Simulation summary

With r2SCAN+rVV10, from the optical spectrum, we obtain for Nd4AsTe3 (space group Cmmm) a conduction-electron plasma energy of 3.43 eV. With r2SCAN+rVV10, we obtain for Ca3NiSn3 (space group C2/m) a magnetic moment of 0.00 Bohr magnetons per atom. Calculations on Ba2YBiO6 (space group C2/m) with DFT-HSE06 yield a highest zone-centre vibrational wavenumber from HSE06, excluding the LO shift of 706 1/cm, an integrated molar absorption coefficient of the strongest IR line at the HSE06 level of 1103 km/mol per formula unit, a volume-normalised total infrared band strength at the HSE06 level of 53.72 km/mol per Å³, a HSE06 intensity of the strongest IR band as a share of the total IR intensity of 13 % and a ν (strongest IR line, HSE06) of 553 1/cm. Calculations on Na2Ba2In (space group I4/mmm) with DFT-r2SCAN yield a heat of formation of -0.26 eV per atom. Calculations on defect chalcopyrite CdGa2Te4 (space group I-4) with an optimally tuned hybrid (PBE-based, with a spin-orbit correction) yield a calculated Eg^dir − Eg (optimally tuned hybrid) of 0.00 eV. With r2SCAN+U, we obtain for SrZnFe(PO4)2 (space group P-1) a volume per atom of 12.0 Å³ per atom. Calculations on Sc4InN3 (space group P63/mmc) with DFT-r2SCAN yield a volume per atom of 14.2 Å³ per atom. With perturbation theory (r2SCAN), we obtain for ScInS3 (space group Cmc21) an ion-clamped dielectric constant passed to AMSET of 5.9. With DFT-r2SCAN, we obtain for Cu2GeSe2S (space group Imm2) a density ρ of 5.27 g/cm^3, a signed distance to the hull of all other phases (positive above) of 33 meV/atom, a cohesive energy of 3.59 eV per atom and a DOS(EF) of 0.15 per eV per atom. Calculations on BaY2Se3 (space group P-3m1) with phonons alone in r2SCAN, at 300 K yield an electronic mean free path ℓ at T = 300 K from r²SCAN, with any spin–orbit coupling correction included of 5.8 nm and a ρph(300 K) from r2SCAN with any SOC correction of 37.12 μΩ-cm. With r2SCAN with independent particles and HSE06's gap, where absorption reaches 1 per μm, we obtain for CdAlSbTe (space group R3m) a photon energy at which the absorption coefficient reaches 1 μm⁻¹ of 2.10 eV. Calculations on Ag3Ga3SiSe8 (space group P-4) with DFT-HSE06 yield a magnetic moment of 0.00 Bohr magnetons per atom.